Computed values

Crystal & Symmetry & Case & measured & Method & Remark & Result \\
\hline
Pb2Ti2O5 & Pmmm & - & - & MACE-MPA-0 (machine-learned potential) & - & enthalpy of formation -2.18 eV atom⁻¹ \\
Hg₄S₂SeTe & P4̄m2 & - & - & DFT (PBEsol) & - & polycrystalline shear modulus in the Voigt-Reuss-Hill approximation 13.07 GPa; Young's modulus E in the Hill approximation 36.19 GPa; c11 77.97 GPa; c12 33.24 GPa; c13 46.68 GPa; c33 61.66 GPa \\
NaHO & P4/nmm & - & NaHO (Cmcm): density = 2.03 g/cm³ & HSE06+D3 & - & ρ_calc 2.110 g/cm^3; average distance from each atom to its closest neighbor 1.417 Å; lattice parameter a 4.406 Å; lattice parameter c 3.243 Å; average distance from the O site to its first coordination shell 0.962 Å \\
HfTi3C3Si & R3m & - & - & PET-OMAD-S (machine-learned potential) & - & mean atomic volume 12.0 Å^3/atom \\
nitronium nitrate (N2O5) & P63/mmc & - & a = 5.45, c = 6.66 Å (293 K), density = 2.05 g/cm³ (hexagonal, 288 K) & HSE06+D3 & - & lattice parameter a 5.452 Å; lattice parameter c 6.522 Å; ρ_calc 2.136 g/cm^3; average distance from each atom to its closest neighbor 1.195 Å \\
Li₂SiTeO₆ & R3 & - & - & DFT (PBEsol) & - & mean atomic volume 9.9 Å^3/atom \\
CaTiIrAl & P4/nmm & -1.5% isotropic strain within the (110) plane & - & SCAN+rVV10 & - & elastic strain energy 6.012 meV/atom; ⟨σ∥⟩ (tension positive) -3.584 GPa \\
ScAgHfSe4 & Imma & - & - & SCAN+rVV10 & doubtful: it includes the strain energy of another functional's geometry & enthalpy of formation -1.34 eV atom⁻¹ \\
Nb₁₁Mo & Immm & at the lattice parameters of V₁₁Mo & - & DFT (PBEsol) & - & density of states within about 0.4 eV of the Fermi energy 0.834 states/eV per atom \\
Ca₃Ta₂O₃Te₄ & P6₃ & - & - & HSE06 hybrid DFT & - & mean atomic volume 23.2 Å^3/atom \\
Mn₆CN₂ & P3̄1m & 5 GPa & - & DFT-LDA & doubtful: it relaxed to a cell whose proportions differ from the given one's by over 8% & mean atomic volume 8.5 Å^3/atom \\
Ag₂ZnSnSTe₃ & Cm & - & - & PBEsol+D3(BJ) & - & enthalpy of formation -0.14 eV atom⁻¹ \\